Rb₂CeTe₃O₁₂ (011̄2) (R3̄m, #166) by the study of adsorption in HSE06 (starting from r²SCAN's structures) → HSE06 adsorption energy of OH 1.86 eV
geikielite (magnesium titanium trioxide) (R3̄, #148), (011̄2) surface by the study of adsorption in HSE06 (starting from r²SCAN's structures) → HSE06 adsorption energy of OH 1.54 eV
Ba₃Nb₁₆O₂₃ (010) (Cmmm, #65) by the study of adsorption in HSE06 (starting from r²SCAN's structures) → HSE06 adsorption energy of OH -0.43 eV
PrMnO₄ (110) (P2₁/c, #14), slab: large by the study of adsorption in HSE06 (starting from r²SCAN's structures) → HSE06 adsorption energy of OH 2.134 eV
Lu₂AgAl₃ (022̄1) (R3̄m, #166) by the study of adsorption in HSE06 (starting from r²SCAN's structures) → HSE06 adsorption energy of OH -2.01 eV, ΔE_Cl* (HSE06) -2.45 eV, HSE06 adsorption energy of Cl relative to that of OH -0.44 eV
ScV₃O₉ (100) (C2/c, #15), slab: large by the study of adsorption in HSE06 (starting from r²SCAN's structures) → HSE06 adsorption energy of OH 1.55 eV
Zr₂SiAs₃ (001) (P4̄m2, #115) by the study of adsorption in HSE06 (starting from r²SCAN's structures) → HSE06 adsorption energy of OH 0.22 eV
DyNbO4 (I41/a), (001) surface by the study of adsorption in HSE06 (starting from r²SCAN's structures) → HSE06 adsorption energy of OH 1.79 eV
CuFeO₃ (0001) (R3̄, #148) by the study of adsorption in HSE06 (starting from r²SCAN's structures) → HSE06 adsorption energy of OH 1.82 eV